Calculated properties

Task: estimate the B3LYP-D4/C-PCM result for the first transition state in the aqueous oxidation of the Ga-As bond of Ga(OH)2(H2O)-AsH2 (a cluster model of GaAs) by H2O2 with H3O⁺ (3 further explicit waters, etchant at 1 mol/L, its parts already together, multistep oxidation; at this point: Ga-O forms and H transfer).
Answer: r(Ga–As_leaving) 2.427 angstrom, unsigned wavenumber of the imaginary mode 136 cm^-1, incipient Ga–O bond length 2.123 angstrom and angle of the bond being formed to the leaving-group bond 99 degrees

Task: estimate the DD-PBE0 on HSE06 geometries result for the point defect Os_Ti in antiferrodistortive SrTiO3 (charge -1, spin 1/2, about C4h symmetry, nucleus: Ti with 6 O at 1.90 to 1.99 Å, 3.89 Å from the atom with the most spin, mean of 4 alike) (remark: hardly checked against measurements for such a metal; some of the distortion may be the host's own).
Answer: ⁴⁷Ti isotropic hyperfine coupling constant 0.99 MHz and A_dip(⁴⁷Ti) (A∥ = A_iso + 2A_dip) 0.42 MHz